When the reaction Co(C5H5)* + H2 → CoH(C5H5)* + H* (with that H on an atom that held the fragment) on methylated amorphous SiO2 (a model of SiOCH), with 2.8 Si-CH3 and 1.4 OH per nm², carrying the product of O-H* + CoCp2 → O-Co(C5H5)* + CpH (1.45 nm² cell) is calculated with rev-vdW-DF2//r2SCAN+rVV10 (remark: not checked against measurements; a spin crossing wasn't calculated; one patch of a glass that a learned potential made; the precursor's own reaction is doubtful; the slab may have a lower form), the activation barrier (from the adsorbed state) is 0.82 eV and the transition-state energy (relative to the separated reactants) is 0.09 eV.

We ran rev-vdW-DF2//r2SCAN+rVV10 on the reaction MoH2(PhEt)* + H2 → MoH3(PhEt·H)* on Si(100)-(2×1), with one H on each dimer atom, carrying the product of Mo(PhEt)2 → Mo(PhEt)* + PhEt (with further changes of bonds) (1.18 nm² cell) (remark: not checked against measurements; a lower path may exist; the precursor's own reaction is doubtful) and found that its activation barrier (from the adsorbed state) is 1.54 eV and its transition-state energy (relative to the separated reactants) is 1.47 eV.

When the reaction Ru(dmbd)(CO)2* + H2 → Ru(dmbd)(CO)2(H2) (which leaves the surface) on a-HfO2 surface terminated by OH (6.7 nm⁻²), with Ru(dmbd)(CO)2 chemisorbed through loss of CO from Ru(dmbd)(CO)3 (1.19 nm² cell) is calculated with optB88-vdW//r2SCAN+rVV10 (remark: not checked against measurements; one patch of a glass that a learned potential made; the precursor's own reaction is doubtful), the activation barrier (from the adsorbed state) is 0.65 eV, the reaction energy (from the separated reactants to the adsorbed products) is 0.09 eV and the desorption energy of the gaseous product is 0.91 eV.

We ran optB88-vdW//r2SCAN+rVV10 on the reaction C8H20NSi* → CH2* + C7H18NSi* at a full inhibitor layer of (tert-butyl)(dimethylamino)dimethylsilane (bound by SiMe2(tBu)(NMe2) → SiC8H20N* + ½ H2; 2.0 per nm²) on clean W(110) (1.48 nm² cell) (remark: r2SCAN+rVV10 missed its lab check on layers' densities and losses) and found that its activation barrier is 0.61 eV.

When the reaction HfCpCl3 → HfCl3* + C5H5* (HfCpCl3 = trichloro(cyclopentadienyl)hafnium) on clean Co(0001) (0.84 nm² cell) is calculated with optB88-vdW//r2SCAN+rVV10 (remark: r2SCAN+rVV10 missed its lab check on barriers; from a constrained structure, not a true saddle), the activation barrier (from the adsorbed state) is 0.71 eV and the transition-state energy (relative to the separated reactants) is -1.00 eV.

We ran optB88-vdW//r2SCAN+rVV10 on the reaction Ru(cymene)(chd·H)* + H2 → RuH(cymene)* + chd·H2 on O-Ru(cymene)(chd·H)*-decorated amorphous Ta2O5 (4.7 OH per nm²), made by O-H* + Ru(cymene)(chd) → O-Ru(cymene)(chd·H)* (1.27 nm² cell) (remark: not checked against measurements; a higher saddle may lie on the way; a lower path may exist; one patch of a glass that a learned potential made; other bonds change too; the saddle may be that of another motion; the slab has a lower form) and found that its activation barrier (from the adsorbed state) is 1.07 eV, its transition-state energy (relative to the separated reactants) is 0.91 eV and its largest barrier from a minimum on the path itself is 1.11 eV.

When the reaction MoF6 → MoF5* + F* on dimerized Ge(100)-(2×1) surface saturated with one H atom per dimer atom (1.28 nm² cell) is calculated with optB88-vdW//r2SCAN+rVV10 (remark: r2SCAN+rVV10 missed its lab check on barriers; a structure isn't fully relaxed; an electron probably moves on adsorption; its electronic state is in doubt), the activation barrier (from the adsorbed state) is 1.70 eV.

When the reaction Ru(tmm)(CO)3 → RuC6H6O2* + CO* (Ru(tmm)(CO)3 = tricarbonyl(trimethylenemethane)ruthenium) on Mo(110) with a (2×1) overlayer of 0.5 ML O in threefold hollow sites (1.12 nm² cell) is calculated with RPBE//r2SCAN+rVV10 (remark: r2SCAN+rVV10 missed its lab check on barriers; a lower, reacted state exists), the activation barrier (from the adsorbed state) is 0.22 eV.

When the reaction Ru(EtCp)* + H2 → RuH* + EtCpH on β-Si3N4(0001) with 6.0 OH and 6.0 NH per nm², carrying the product of O-H* + Ru(EtCp)(dmpd) → O-Ru(EtCp)* + Hdmpd (1.50 nm² cell) is calculated with HSE06-D3(BJ)//r2SCAN+rVV10 (remark: not checked against measurements; a lower path may exist; includes a rearrangement of the surface; the reference surface relaxed to a lower form; the slab has a lower form), the activation barrier (from the adsorbed state) is 1.57 eV.

When the reaction C4H11O3Si* + H2 → Si(nBu)(OH)3 + H* at a full inhibitor layer of butyltrihydroxysilane (bound by Si(nBu)(OH)3 → SiC4H11O3* + ½ H2; 5.6 per nm²) on clean TiN(100) surface (1.78 nm² cell) is calculated with rev-vdW-DF2//r2SCAN+rVV10 (remark: r2SCAN+rVV10 missed its lab check on layers' densities and losses; a higher saddle may lie on the way), the activation barrier (from the adsorbed state) is 2.86 eV and the transition-state energy (relative to the separated reactants) is 2.82 eV.

When the reaction C4H9O3P* + H* + H2O → BuPO3H2 + OH* at a full inhibitor layer of butylphosphonic acid (bound by BuPO3H2 → PC4H10O3* + H*; 2.8 per nm²) on wurtzite CoO(0001) with 5.7 bridging OH per nm² (a model of cobalt's native oxide) (1.40 nm² cell) is calculated with rev-vdW-DF2//r2SCAN+rVV10 (remark: r2SCAN+rVV10 missed its lab check on layers' densities and losses; a higher saddle may lie on the way; an unconfirmed saddle; includes a rearrangement of the surface; this method nearly closes the oxide's gap), the activation barrier (from the adsorbed state) is 1.28 eV.

When the reaction Si-H* + PH2(tBu) → Si-PH(tBu)* + H2 (PH2(tBu) = (tert-butyl)phosphine) on H-terminated Si0.5Ge0.5(100)-(2×1) (one H per dimer atom) (1.22 nm² cell) is calculated with optB88-vdW//r2SCAN+rVV10 (remark: r2SCAN+rVV10 missed its lab check on barriers; one random arrangement of the alloy), the activation barrier (from the adsorbed state) is 1.86 eV and the transition-state energy (relative to the separated reactants) is 1.39 eV.

We ran optB88-vdW//r2SCAN+rVV10 on the reaction C4H9S* + H2 → BuSH + H* at a full inhibitor layer of butanethiol (bound by BuSH + OH* → C4H9S* + H2O; 4.1 per nm²) on amorphous MoO3 with 4.1 OH per nm² (a model of molybdenum's native oxide) (1.46 nm² cell) (remark: r2SCAN+rVV10 missed its lab check on layers' densities and losses; a lower path may exist; one patch of a glass that a learned potential made) and found that its activation barrier (from the adsorbed state) is 1.42 eV and its transition-state energy (relative to the separated reactants) is 1.32 eV.

When the reaction Ru(chd)(CO)3 → Ru(CO)3* + chd* (Ru(chd)(CO)3 = tricarbonyl(1,3-cyclohexadiene)ruthenium) on disordered RuO2 on Ru(0001) with an OH density of 3.8 nm⁻² (ruthenium native-oxide model) (1.57 nm² cell) is calculated with r2SCAN+rVV10 (remark: this method missed its lab check on barriers; a lower, reacted state exists; one patch of a glass that a learned potential made; the saddle may be that of another motion), the activation barrier (from the adsorbed state) is 1.49 eV.

When the reaction Cu(hfac)2 → C10HCuF12O4* + H* (by C-H scission; Cu(hfac)2 = bis(hexafluoroacetylacetonato)copper) on clean Ru(0001) (1.57 nm² cell) is calculated with r2SCAN+rVV10 (remark: this method missed its lab check on barriers; crowded by its periodic images; the adsorbed molecule has a nearly broken bond), the activation barrier (from the adsorbed state) is 1.56 eV.

We ran RPBE//r2SCAN+rVV10 on the reaction HfCp(NMe2)3 → Hf(NMe2)3* + C5H5* (HfCp(NMe2)3 = (cyclopentadienyl)tris(dimethylamido)hafnium) on clean Cu(100) (1.01 nm² cell) (remark: r2SCAN+rVV10 missed its lab check on barriers; a higher saddle may lie on the way; crowded by its periodic images; the adsorbed molecule has a nearly broken bond) and found that its activation barrier (from the adsorbed state) is 0.74 eV.